First-principles data

WC gives a neutral silicon antisite on the tin site in Nb4C2SiSn (P-6m2) (32-atom cell, chemical potentials of the pure elements) (remark: doubtful: it includes the strain energy of another functional's geometry) a defect formation energy of 0.0 eV.
rev-vdW-DF2 predicts that a palladium-on-platinum substitution in Al4Pt3Rh (R3) (1 of 12 replaced) (remark: doubtful: it includes the strain energy of another functional's geometry) has a substitution energy of 0.2 eV.
GGA-PBEsol gives the Pd4Te (010) surface (Fdd2) (9.9 Å thin film) an average nearest-neighbor distance ⟨dNN⟩ of 2.645 Å, a distance between the top and bottom atomic planes of the slab of 8.850 Å and a minimum nearest-neighbour distance of 2.617 Å.
HSE gives the GaAg2BS4 (100) surface (I-4) (13.7 Å thin film) a valence band maximum below the vacuum level of 6.3 eV.
HSE predicts that Ga4CuAg (P4/mmm) has a computed band gap Eg of 0.0 eV.
r²SCAN predicts that the AlCoRuHf (110) surface (F-43m) (8.6 Å thin film) has a work function Φ of 4.3 eV.
HSE predicts that the Ni3Co4Ir (11-20) surface (P3m1) (6.3 Å thin film) (remark: doubtful: the cells may be in different spin or electronic states, so their differences needn't come from the stated change) has a D(E) averaged from about 0.2 eV below to about 0.2 eV above EF of 0.223 states/eV per atom, a spin polarisation near the Fermi level of 22.40 % and a largest local magnetic moment (spin contribution) of 2.260 μB.
r²SCAN gives the TiLiSi2O6 pyroxene (001) surface (9.9 Å thin film) a largest local magnetic moment (spin contribution) of 0.000 μB.
DFT-LDA predicts that AgRbI2 (I-4m2) has a hole effective mass (harmonic mean over directions) of 0.628 m0.
vdW-DF-C09 predicts that 1T-PdSe2 has a D(E) averaged from about 0.4 eV below to about 0.4 eV above EF of 0.401 states/eV per atom.
PET-OMat-S (machine-learned potential) gives Zr2Ag3 (P4/nmm) an arithmetic mean of the Voigt and Reuss shear moduli of 39.68 GPa, a Young's modulus (Voigt–Reuss–Hill average) of 105.6 GPa, a c11 of 125.9 GPa, a c12 of 101.5 GPa, a c13 of 81.88 GPa and a c33 of 153.4 GPa.
GGA-PBEsol predicts that a slab model of the (010) surface of SiS2 (roughly 12 Å in thickness, outermost S sites occupied by Se) has an average nearest-neighbor distance ⟨dNN⟩ of 2.117 Å, a vertical height h between the lowest and highest atoms of 11.15 Å and a minimum distance d_min from a substitution site to any atom in the rest of the slab of 2.079 Å.
MACE-MPA-0 (machine-learned potential) gives SnRuMg2 (P63/mmc) a lowest optical phonon frequency at Γ (imaginary shown as negative) of 65.91 cm-1.
HSE12s gives the neutral zinc vacancy in ZnCaGe (P31m) (27-atom host supercell) a D(E) averaged from about 0.4 eV below to about 0.4 eV above EF of 0.247 states/eV per atom.
GGA-PBEsol predicts that a lead-on-indium substitution in In2Si2O7 (C2/m) (1 of 6 replaced) has a substitution energy of 2.2 eV.
vdW-DF-cx gives MoW6Nb (P4/mmm) a D(E) averaged from about 0.4 eV below to about 0.4 eV above EF of 0.437 states/eV per atom.
DFT-LDA predicts that a slab model of the (001) surface of Pt2Fe2V (approximately 8 Å in thickness, {110}-oriented in the parent tetragonal frame, iridium in place of the outermost platinum) (remark: doubtful) has a net magnetic moment μ of 0.9 μB per atom.
HSE predicts that Mn substituting for W in ZnWO4 (P2/c) (1 in 4) has a lattice parameter a of 4.659 Å, a lattice parameter b of 5.699 Å, a lattice constant c of 4.933 Å, an average distance from the impurity site to the 6 nearest atoms of 1.874 Å and a lattice volume change on a per-atom basis of -1.173 %.
PET-OMat-S (machine-learned potential) predicts that a phosphorus-on-sulfur substitution (site 1 of 2) in AlGaS3 (R32) (1 of 24 replaced) has a substitution energy of 1.7 eV.
r²SCAN predicts that Pb2Sn2SeTe3 (C2/m) has a lattice parameter a of 14.93 Å, a lattice parameter b of 4.504 Å, a lattice constant c of 7.785 Å and a lattice parameter β (conventional cell) of 100.0 deg.
PET-OMat-S (machine-learned potential) gives the MoCrCN (11-20) surface (P3m1) (5.6 Å thin film) a surface energy of 2.0 J m⁻².
GGA-PBEsol predicts that a zinc-on-copper substitution in Cu4AuEr (F-43m) (Zn doping level: 25%) has a lattice parameter a of 7.058 Å, an average distance from the impurity site to the 6 nearest atoms of 2.493 Å and a lattice volume change on a per-atom basis of 2.310 %.
GGA-PBEsol predicts that Sn2HfSiO8 (Immm) has a bulk elastic modulus of 210 GPa.
DFT-LDA gives Pb substituting for As (site 2 of 2) in monoclinic As2Se3 (P21/c) (1 in 16) (remark: doubtful: it relaxed to a cell whose proportions differ from the given one's by over 8%) a substitution energy of -0.2 eV.